DFT results

Ca2Ni2O5 (Pbam); r2SCAN; bulk elastic modulus 137 GPa